DFT results

Within DFT-PBEsol, NbIrCu4 [F-43m] is found to have a formation energy per atom of -0.14 eV atom⁻¹.
Within DFT-PBEsol, NiCuAl2 [P-6m2] is found to have a formation energy per atom of -0.31 eV atom⁻¹.
Cu3Ni [Pmm2] was studied in revTPSS (remark: doubtful: it includes the strain energy of another functional's geometry), where its formation energy per atom equals 0.03 eV atom⁻¹.
TaNbBi2O10 [Amm2] was studied in DFT-PBEsol, where its formation energy per atom equals -1.60 eV atom⁻¹.
chalcopyrite AgInS2 [I-42d] was studied in DFT-HSE06, where its formation energy per atom equals -0.57 eV atom⁻¹.
Within r²SCAN+SOC, ordered Hf0.75Zr0.25C [I4/mmm] is found to have a formation energy per atom of -1.12 eV atom⁻¹.
In3AlP2As2 [Amm2] was studied in DFT-HSE06, where its formation energy per atom equals -0.41 eV atom⁻¹.
Within MACE-MPA-0 (machine-learned potential), ordered Hf0.75Ti0.25N [Pmmm] is found to have a formation energy per atom of -1.80 eV atom⁻¹.
Al2Se2S [Cm] was studied in r²SCAN+D3(BJ), where its formation energy per atom equals -1.08 eV atom⁻¹.
Within r²SCAN+SOC, K2NaInI4 [P2/m] (remark: doubtful: it includes the strain energy of another functional's geometry) is found to have a formation energy per atom of -1.44 eV atom⁻¹.
Within optPBE-vdW, MoFe4 [I4/m] is found to have a formation energy per atom of 0.03 eV atom⁻¹.
SrLaLiSSe2 [Cmcm] was studied in DFT-r2SCAN, where its formation energy per atom equals -2.14 eV atom⁻¹.
Ba5In [P4/mmm] was studied in rev-vdW-DF2 (remark: doubtful: it includes the strain energy of another functional's geometry), where its formation energy per atom equals -0.13 eV atom⁻¹.
NbGaF6 [R-3] was studied in DFT-r2SCAN, where its formation energy per atom equals -2.93 eV atom⁻¹.
As measured, K2SO3 (P-3m1) has a formation enthalpy of -1.9463 eV/atom (298.15 K). Within DFT (LDA), K2SO3 [P-3m1] (remark: doubtful: it includes the strain energy of another functional's geometry) is found to have a formation energy per atom of -2.04 eV atom⁻¹.
Within DFT-r2SCAN, half-Heusler YNiSb is found to have a formation energy per atom of -1.00 eV atom⁻¹.
Ti2TaAl5 [Pmm2] was studied in DFT-HSE06, where its formation energy per atom equals -0.41 eV atom⁻¹.
Within DFT-r2SCAN, V2CGa [R-3m] is found to have a formation energy per atom of -0.54 eV atom⁻¹.
CdZn4S4Se [R3m] was studied in DFT-PBEsol, where its formation energy per atom equals -0.73 eV atom⁻¹.
half-Heusler TaFeSb was studied in DFT-r2SCAN, where its formation energy per atom equals -0.19 eV atom⁻¹.
Within SCAN, CdPdAu6 [I4/mmm] (remark: doubtful: it includes the strain energy of another functional's geometry) is found to have a formation energy per atom of -0.14 eV atom⁻¹.
NiZnSi [Imma] was studied in PET-OMat-S (machine-learned potential), where its formation energy per atom equals -0.15 eV atom⁻¹.
Within DFT-PBEsol, KBrF6 [R-3] is found to have a formation energy per atom of -1.59 eV atom⁻¹.
Ti3WNi2 [P4/mmm] was studied in MACE-MPA-0 (machine-learned potential), where its formation energy per atom equals -0.26 eV atom⁻¹.
Within vdW-DF-cx, NbMo4Pt2Cu [P-4m2] (remark: doubtful: it includes the strain energy of another functional's geometry) is found to have a formation energy per atom of -0.12 eV atom⁻¹.
Within DFT-PBEsol, ZnAlGaSe2STe [P1] is found to have a formation energy per atom of -0.65 eV atom⁻¹.
Within DFT-HSE06, CrFeIr2 [I-4m2] is found to have a formation energy per atom of -0.01 eV atom⁻¹.
Ni2PdO4 [Cmmm] was studied in r²SCAN+rVV10 (remark: not the ground state), where its formation energy per atom equals -0.87 eV atom⁻¹.
Sr2PI [P-3m1] was studied in DFT-PBEsol, where its formation energy per atom equals -1.46 eV atom⁻¹.
Mg3AsClI2 [Pm] was studied in DFT-r2SCAN, where its formation energy per atom equals -1.23 eV atom⁻¹.
Within DFT-PBEsol, ZrTaHf2 [Fm-3m] is found to have a formation energy per atom of 0.16 eV atom⁻¹.
Within DFT-r2SCAN, YNi2GeAs [I4mm] is found to have a formation energy per atom of -0.81 eV atom⁻¹.